Crystal  Symmetry  Case  Theory  Remark  Direction-averaged hole mass m_h (harmonic mean) [m₀]
AlAs  F-43m  on the lattice of AlP  r2SCAN  -  0.294
beta-NaS  -  P = 4 GPa  PBE  doubtful  0.899